First-principles data

Within HSE06, magnesium indium selenide in I-42m (+1.6% biaxial strain in the (110) plane, other dimensions held) (remark: without LO-TO splitting) is found to have a highest optical phonon frequency at Γ of 269 cm⁻¹.

Within HSE06, BaZn2Ni in R3m (remark: without LO-TO splitting) is found to have a highest optical phonon frequency at Γ of 204 cm⁻¹.

Within PBEsol, Ag2Te2Se in C2/m (remark: without LO-TO splitting) is found to have a highest optical phonon frequency at Γ of 169 cm⁻¹.

ordered Hf0.5Zr0.5Cu in P4mm was studied in PBEsol (remark: without LO-TO splitting), where its highest optical phonon frequency at Γ equals 206 cm⁻¹.